Computed values

Within hybrid DFT (HSE06), VO (R-3m, no. 166) is found to have a calculated bandgap of 0.0 eV. Within DFT (r2SCAN), Sr2Pd3AgBi4 (P-4m2) is found to have a length of lattice vector a of 4.814 Å and a c of 11.29 Å. Vanadium replacing W in WCr (Pm-3m, no. 221) (with 6.25% vanadium) was studied in DFT (r2SCAN), where its density of states N(E) averaged over approximately E_F ± 0.4 eV equals 0.487 states/eV per atom. Within r2SCAN+D3(BJ)-ATM, TiMo3S4Se2Te2 (Cm, no. 8) is found to have a density of states N(E) averaged over approximately E_F ± 0.4 eV of 0.424 states/eV per atom.